L12 AgPt₃
functional: optB88-vdW
remark: doubtful
mixing energy relative to Pt and Ag in the Fm-3m structure: 45.79 meV atom⁻¹